Computed values

DFT-PBEsol gives the band of the Ge-H stretch of GeH2 bonded to Ge (one mode per cell) at the reacting site after the step Ge2H6(g) → Ge2H5* + H* (at the two atoms of one dimer (bare Ge and bare Ge)) on clean Si(001)-2×1 (2.4 nm² cell) (remark: not checked against measurements; the product may have lower forms) an integrated IR absorption intensity per cell, polarised along the surface normal of 5.5 km/mol.
DFT-HSE06 predicts that a vacancy of Ge next to a vacancy of Ge in diamond-cubic Ge (space group Fd-3m) (in its lowest form at each charge) (remark: the spin is unsure) has a lowest eigenvalue of the elastic dipole tensor in charge state -2, with the Fermi level at the VBM (positive for lattice expansion) of -15.4 eV, a second-largest principal value of the elastic dipole tensor P$_{ij}$ at q = -2 with the Fermi level at the valence band edge (positive sign for expansion) of -15.4 eV and a P$_{max}$(q = -2, E$_{F}$ = E$_{VBM}$), largest eigenvalue of the elastic dipole tensor (positive = expansion) of -8.2 eV.
r2SCAN with half a core hole predicts that an O atom (neighbours Ga at 1.96 Å (which has 5 O), Zn at 2.04 Å (5 O), In at 2.11 Å (6 O), Ga at 2.16 Å (5 O)) in a-InGaZnO (In:Ga:Zn = 1:3:2) (sample 8, generated by quenching, no defect introduced, smeared by 1 eV, energy axis anchored to the peak position measured for ZnO) (remark: such values missed their lab check; a learned potential made the glass) has an oxygen K-edge XAS onset (0.25 Mb cross-section threshold) of 531.73 eV, a spectral centroid E$_{c}$ of the oxygen K-edge absorption in the range 528 to 548 eV of 539.20 eV, an energy of the 1st of 4 peaks in the oxygen K-edge X-ray absorption spectrum of 534.2 eV, a hν at the 2nd of 4 O K-edge absorption maxima of 539.8 eV, an energy of the 3rd of 4 peaks in the O K-edge XAS spectrum of 542.7 eV and an energy of the 4th of 4 peaks in the oxygen K-edge X-ray absorption spectrum of 546.1 eV.
ωB97M-V/C-PCM//B3LYP-D4 predicts that the aqueous cleavage of the Ge-Se bond of GeH2(OH)-SeGeH3 (a cluster model of GeSe) by HCl (3 further explicit waters, etchant at 1 mol/L, its parts already together, associative path) (remark: this method missed its lab check; no saddle was found, so a constrained structure stands in for it) has a first transition-state free energy referenced to the reactants at infinite separation (germanium–chlorine bond formation, 25 °C) of 41.0 kJ mol⁻¹.
r2SCAN ΔSCF on r2SCAN+rVV10 geometries predicts that a surface Si atom (bonded to 3 Ge, and to W of the adsorbate; 0.1 Å below the adsorbate-free surface's top heavy atom) beside the adsorbed product of the step Si-H* + WF6 → Si-WF5* + HF on H/Si$_{0.5}$Ge$_{0.5}$(100)-(2×1) with two H per dimer, one on each atom (θ = 0.82 nm⁻²) (remark: its lab check passed, but had no case like this; one random arrangement of the alloy; the product may have lower forms; less sure, as electrons probably drifted into a level that the hole pulls down) has a Si 2p3/2 binding energy (referenced to the vacuum level of the adsorbate-free surface, calibrated to one measured line) of 104.05 eV, a ΔBE(Si 2p3/2) vs. the substrate peak of 0.10 eV and a Si 2p3/2 XPS shift due to final-state effects, measured from the substrate's own peak of 0.03 eV.
LAK on r2SCAN geometries gives a Zn atom (bonded to 4 O; 3.38 Å from the defect) at an O vacancy (charge +2; the missing O was bonded to 2 In and 1 Ga; nearest metals Ga at 1.7 Å, In at 2.1 Å, In at 2.3 Å, In at 3.2 Å and Ga at 3.3 Å) in a-InGaZnO (In:Ga:Zn = 3:1:1) (remark: such values missed their lab check; a learned potential made the glass) a ⁶⁷Zn quadrupole coupling C_Q (eQV_zz/h) of 22.4 MHz.
binary-encounter-Bethe (BEB) theory on G0W0 levels//ωB97X-D3(BJ) gives gaseous Al(O2CH) (name: (formato)aluminium) (remark: this method missed its lab check) a total electron-impact ionization cross section at the peak of 8.16 Å².
rev-vdW-DF2 predicts that the reaction SiH2I2* → SiHI2* + H* on Si-terminated CoSi2(111) precovered with 6.3 CH2CHCH2 per nm² (1.12 nm² cell) (remark: this method missed its lab check on clean surfaces' barriers; the surface itself rearranges; the layer rearranges into a higher form than its reference, and a lower one may exist; the search may have missed a lower arrangement of the layer; the barrier may be too low, as DFT didn't follow the whole path) has an activation energy from the adsorbed reactant of 1.88 eV and a saddle-point energy with respect to the gaseous reactant of 1.40 eV.
DFT-HSE06 gives Zn on Hf's site near the interface of amorphous HfO2 on amorphous InGaZnO4 (0.5 Å into the amorphous HfO2 from interface 2, at a site bonded to 8 O) (remark: one site in one model; a metastable level; involves a charge at which the stack's own anions bond to each other; not converged with the cell's size; this method missed its lab check) a trap energy E$_{T}$ − E$_{V}$ for the 0/-1 transition, with respect to the a-InGaZnO$_{4}$ valence band of 1.90 eV, a thermodynamic transition level (0/-1), energy below the conduction band minimum of amorphous InGaZnO$_{4}$ of 0.73 eV, a trap energy E$_{T}$ − E$_{V}$ for the 0/-1 transition, with respect to the a-HfO$_{2}$ valence band of 1.38 eV and a thermodynamic transition level (0/-1), energy below the conduction band minimum of amorphous HfO$_{2}$ of 4.17 eV.
r2SCAN+rVV10 predicts that the ligand transfer F* + SiCl4 → Cl* + SiFCl3, which hands Cl to the added Zn atom (originally bonded to 5 F) on ZnF$_{2}$(110) with one added ZnF$_{2}$ unit (surface area of 1.65 nm² per cell) (remark: this method missed its lab check on barriers; a barrierless path may exist) has an activation energy E$_{a}$, referenced to the adsorbed state of 0.17 eV, a TS energy relative to separated reactants of -0.64 eV and a reverse reaction barrier with the products still adsorbed of 0.74 eV.
HSE06 on r2SCAN geometries predicts that a Zn atom (bonded to 4 O; to 5 O without the defect; 2.79 Å from the defect) at an O vacancy (charge 0; the missing O was bonded to 2 Ga and 2 Zn; nearest metals Ga at 1.5 Å, Ga at 1.6 Å, Zn at 2.5 Å, Zn at 2.8 Å and Zn at 3.3 Å) in amorphous In-Ga-Zn oxide (In:Ga:Zn = 1:1:4) (remark: such values missed their lab check; a learned potential made the glass; includes a lasting rearrangement of the glass) has a ⁶⁷Zn quadrupole coupling C_Q (eQV_zz/h) of 22.4 MHz.
DFT-HSE06 predicts that the •Si≡Si3 defect near the HfO$_{2}$/Si(001) interface (0.7 Å into the Si from interface 2, the lower (001) face of Si against HfO2, total charge -1, reaction: Si-H + H in a bond of the channel → bare Si + H2) (remark: one path at one site in one model; the atom ends bonded to another, not bare; only one step of a longer route, starting from an intermediate; the products have a lower arrangement; this method missed its lab check) has a reverse reaction barrier of 0.80 eV and an energy of reaction (final minus initial state) of 0.18 eV.
HSE06 ΔSCF on r2SCAN geometries predicts that a metal with a share of the trapped electrons at an O vacancy holding one H (charge -1; with two electrons trapped on metals) in a-InGaZnO (In:Ga:Zn = 3:1:2) (remark: not checked against measurements; a learned potential made the glass; without the cell's charged background, about 0.2 eV higher per unit of positive charge; most sites may ionize in a larger cell; some sites aren't minima in HSE06; some sites include a lasting rearrangement of the glass; most sites are probably less stable than at charge +1) has a mean shift in In 3d core-electron binding energy (ΔCEBE) across 28 sites where the atom is indium, measured from that element's average in the defect-free film of -0.52 eV, a lowest In 3d binding energy shift among 28 In sites with respect to the In average in the defect-free film of -1.41 eV, a highest indium 3d binding-energy shift among the 28 sites occupied by indium, with that element's mean in the defect-free film taken as zero of 0.11 eV, an In 3d core-level shift (CLS) averaged over the 10 sites with 3 O as bonded neighbours and referenced to the mean In binding energy in the defect-free film of -0.58 eV, an In 3d core-level shift (CLS) averaged over the 6 sites with 4 O as bonded neighbours and referenced to the mean In binding energy in the defect-free film of -0.45 eV and an In 3d core-level shift (CLS) from the mean In 3d binding energy of the defect-free film, averaged over the 4 sites with 4 O and 1 H nearest neighbours of -0.72 eV.
DFT-PBEsol predicts that the rearranged defect that began as C on Al's site in Al6Re (space group Cmcm) (begun on the 8e Al site) (remark: not checked against measurements; a host atom left its site as it relaxed) has a ΔE$_{f}$ relative to the most stable C site (Al-rich limit set by E$_{f}$ = 0 for a native defect) of 2.31 eV, a ΔE$_{f}$ relative to the most stable C site (Re-rich limit set by E$_{f}$ = 0 for a native defect) of 1.09 eV and an E$_{f}$ − E$_{f}$,min for C sites at mid-range chemical potentials of 1.31 eV.
DFT-r2SCAN gives an In atom (neighbours O at 2.04, 2.08, 2.17, 2.20 and 2.25 Å; nearest metal Ga at 3.11 Å; 2.75 Å from the defect) at an O vacancy holding one H (charge 0; as H on metal; the missing O was bonded to 1 In, 2 Ga and 1 Zn; nearest metals Zn at 1.7 Å, Ga at 1.9 Å, Ga at 2.3 Å, In at 2.7 Å and Ga at 3.2 Å) in amorphous In-Ga-Zn oxide (In:Ga:Zn = 1:3:6) (remark: not checked against measurements; a learned potential made the glass; it may ionize in a larger cell; this method's Ga and In couplings were 30 to 70% too small in two measured radicals; the isotropic part lacks core polarization; this form is never the stable one in HSE06) a ¹¹⁵In isotropic hyperfine coupling constant of 202 MHz, a smallest-magnitude eigenvalue of the In-115 hyperfine matrix of 200 MHz, a ¹¹⁵In hyperfine coupling tensor principal component (intermediate in magnitude) of 201 MHz and a largest-magnitude principal value of the ¹¹⁵In hyperfine tensor of 204 MHz.
RPBE//rev-vdW-DF2 gives H$_{2}$* → 2 H* on Al/Co-terminated CoAl(110) at 3.3 N(CH$_{3}$)$_{2}$ nm⁻² precoverage (in-plane cell area 0.91 nm²) (remark: the saddle is mainly another motion than the bond's breaking) an activation energy from the adsorbed reactant of 0.22 eV, an activation barrier for the back reaction starting from separately adsorbed products of 1.43 eV and a saddle-point energy with respect to the gaseous reactant of 0.23 eV.
r2SCAN+rVV10 gives the reaction Si-N + H2S → Si-SH + H-N of one molecule with one Si-N bond in Si$_{40}$O$_{40}$N$_{18}$C$_{10}$H$_{14}$ model of amorphous SiOCN with 11 at.% hydrogen (at one 1.74 Å bond picked as typical, with the attacked Si bonded to 3 O and 1 N, and the leaving N to 1 H and 2 Si at angles of 107° and 139° to the bond, in the product) (remark: the glass is a bond-switching model; the attacked bond doesn't fully break) an interatomic distance from the attacked Si center to the leaving-group N of 2.07 Å, a d(Si–S) between the attacked atom and the S from the molecule of 2.23 Å, an interatomic distance between the reacting molecule's S and the migrating H of 2.72 Å and a N···H distance (leaving atom to transferred atom) of 1.03 Å.
PBEsol on r2SCAN geometries gives Cu diffusion via vacancies in Al$_{3}$Ru$_{2}$ (space group I4/mmm, #139) (Al-substitutional, in a pair with V_Al, rich limits at Δμ$_{i}$ = 0 or zero vacancy formation energy, whichever is reached first, without other compounds) (remark: the same calculation in r2SCAN missed its lab check; an upper bound; diffusion in real samples may be far faster) an activation energy of diffusion with equilibrium vacancies, Ru-rich of 2.85 eV and an activation energy of diffusion with equilibrium vacancies, Al-rich of 3.97 eV.
r2SCAN+rVV10 gives a free-standing (0001) film of 7 cation layers cut from α (corundum, R-3c) Al2O3 (indexed on a 4.8 × 4.8 × 13.0 Å cell, 2×2 cell, bare, doped with 2 Ca for Al and 1 O vacancy per 78 Å² cell, dopants in the outermost cation layer) (remark: this method missed its lab check; includes a lasting rearrangement of the host with the dopants in the middle) an E$_{seg}$ of Ca from mid-film, negative = favorable of -1.815 eV per Ca.
r2SCAN with half a core hole predicts that an O atom (of a hydroxyl; neighbours In at 2.18 Å (which has 5 O), In at 2.30 Å (5 O), In at 2.35 Å (6 O); H at 0.977 Å; 0.98 Å from the defect) at interstitial H (charge +1; as a hydroxyl; nearest metals In at 2.6 Å, In at 2.6 Å, In at 2.7 Å, Ga at 2.8 Å and Ga at 2.8 Å) in low-density amorphous structure of InGaZnO$_{4}$ at 5.53 grams per cubic centimetre (remark: such values missed their lab check; a learned potential made the glass; includes a lasting rearrangement of the glass) has an E$_{onset}$(with defect) − E$_{onset}$(without defect) for the same atom's O K-edge absorption of 2.02 eV and a defect-induced shift of the same atom's O K-edge absorption centroid of 1.39 eV.
PW6B95-D3(BJ)//ωB97X-D3(BJ) predicts that the ligand redistribution MoO$_{2}$F$_{2}$(g) + SiH(CH$_{3}$)$_{3}$(g) → MoH(O)$_{2}$F(g) + SiF(CH$_{3}$)$_{3}$(g) (remark: not checked against measurements) has an enthalpy change from reactants to products at 298 K of -28.3 kJ mol⁻¹.
r2SCAN with semicore states gives a Zn atom (bonded to 5 O at 1.90 to 2.23 Å) in a-InGaZnO (In:Ga:Zn = 2:1:2) (defect-free quenched configuration #6) (remark: such values missed their lab check; a learned potential made the glass) a ⁶⁷Zn quadrupole coupling C_Q (eQV_zz/h) of 26.8 MHz.
HISS gives the N-vacancy pair (NO–VO) in corundum (aluminium oxide) (total spin moment of 1 μB in the +2 charge state and 0 μB in the +1 charge state, with a metastable structure in the +1 charge state) (remark: this method missed its lab check) an E(2+/+) - E$_{VBM}$ of 2.68 eV and an E$_{CBM}$ - E(2+/+) of 6.76 eV.
ωB97M-V/SMD//B3LYP-D4 gives the second transition state in the aqueous cleavage of the Si-O bond of Si(OH)3-OAl(OH)3⁻ (a cluster model of a silicate of Al) by acid hydrolysis with H3O⁺ (3 further explicit waters, etchant at 1 mol/L, associative path; at this point: Si-O breaks and 2 H transfers) a Wiberg bond index (WBI) for the Si-O bond to the departing group of 0.36, a central Si atomic charge (IAO) of 1.88 e and an IAO partial charge of the leaving oxygen atom of -0.87 e.
ωB97M-V//ωB97X-D3(BJ) predicts that the gas-phase protolysis Ti(N(CH3)2)2Cl2 + CH3OH → Ti(N(CH3)2)2(CH3O)Cl + HCl (remark: this method missed its lab check on activation energies; the saddle lies below the separated products) has an activation enthalpy ΔH‡ at 298 K for the singlet pathway from isolated reactants of 14.1 kJ mol⁻¹.
RPBE//r2SCAN+rVV10 predicts that the etch step CH2F2(g) → CH2F (on 1 O) + F (on 1 W) (CH2F2 breaking its C-F bond) on bare monoclinic WO3(001) (1.08 nm² cell) (remark: not checked against measurements) has an activation energy E$_{a}$, referenced to the adsorbed state of 1.62 eV, a TS energy relative to separated reactants of 1.76 eV, an activation energy of the reverse reaction of 1.33 eV and an effective activation energy E$_{a}$,eff (largest uphill climb from any state to a later one) of 1.76 eV.
r2SCAN with a full core hole predicts that an O atom (neighbours Ga at 1.87 Å (which has 5 O), In at 2.08 Å (4 O), In at 2.21 Å (5 O); 1.61 Å from the defect) at an O vacancy (charge +2; the missing O was bonded to 2 In, 1 Ga and 1 Zn; nearest metals In at 2.1 Å, Ga at 2.4 Å, In at 2.7 Å, Zn at 2.7 Å and In at 3.5 Å) in amorphous In-Ga-Zn oxide (In:Ga:Zn = 2:1:1) (1 eV broadening, energy scale calibrated to ZnO's measured peak) (remark: not checked against measurements; a learned potential made the glass) has a peak absorption cross section at the oxygen K edge (1st peak out of 3) of 1.12 Mb, a σ$_{abs}$ at O K-edge peak 2 of 3 of 0.65 Mb and an O K-edge XANES peak cross-section (peak 3 of 3) of 0.48 Mb.
PBE0-D3(BJ)/SMD//B3LYP-D4 gives F⁻-induced Ga–O bond scission in the Ga$_{2}$O$_{3}$ model cluster GaF$_{2}$(H$_{2}$O)-OGa(OH)$_{2}$(H$_{2}$O) in water (3 extra explicit H2O, [etchant] = 1 M, incoming ligand coordinates to the metal first) (remark: this method missed its lab check; includes the metal's uptake of water; the metal may hold too few waters; forms with a further bridge, which can be much lower, were left out) a relative Gibbs energy of the pre-reactive complex (25 °C, separated reactants as zero) of -16.2 kJ mol⁻¹, a relative free energy of the pre-cleavage intermediate carrying a new non-aqua ligand on the metal (25 °C, sum of isolated reactants set to zero) of -25.8 kJ mol⁻¹ and a Gibbs energy ΔG of the post-reactive complex relative to the reactants at infinite separation (25 °C) of -19.3 kJ mol⁻¹.
PBEsol ΔSCF on r2SCAN+rVV10 geometries gives a Cl atom (bonded to 3 Ta of the surface; one of 2 alike) of reacted SiH2Cl2 (split into SiH (on Ta), H (on Ta) and 2 × Cl (on Ta)) on pristine Ta(110) (θ = 0.81 nm⁻²) (remark: its lab check passed, but had no case like this; other products may be lower) a BE(Cl 2p3/2) relative to the Fermi edge with single-line experimental calibration of 199.55 eV.
TASK gives a Ga vacancy near the interface of SiO2 on the polar faces of Al0.25Ga0.75N (5.8 Å into the Al0.25Ga0.75N from interface 1, the metal face, (0001), of Al0.25Ga0.75N against SiO2, at a site bonded to 4 N) (remark: one site in one model; the defect moves or rebonds away from this site; includes a wider rearrangement of the stack; not converged with the cell's size; an unsure charge correction; the same calculation in HSE06 missed its lab check) a trap energy E$_{T}$ − E$_{V}$ for the +3/0 transition, with respect to the Al$_{0.25}$Ga$_{0.75}$N valence band of 0.25 eV.
PW6B95-D3(BJ)//ωB97X-D3(BJ) predicts that the product complex of the gas-phase silylation Mo(CH2CHCH2)Cp(CO)2 + SiHCl3 → Mo(SiCl3)Cp(CO)2 + CH3CHCH2 (singlet) (remark: not checked against measurements) has an enthalpy at 298 K with respect to the infinitely separated reactants of -56.8 kJ mol⁻¹.
r2SCAN molecular dynamics predicts that the recoil ejection of RuO from the surface of surface obtained by adding 1.3 O atoms per nm² to bare Ru(0001) (RuO kicked as a unit along the outward surface normal, shared ligands included, 9 Ru-Ru and 2 O-Ru surface bonds, Ru 1.09 Å below the topmost atom, 0.76 nm² supercell, T = 0 K, one 10.3 eV recoil trajectory, fragment taken as the kicked atoms with whatever ligands clung to them, less any lost) has a retarding force on the leaving fragment at 167.72 fs of -0.86 eV/Å.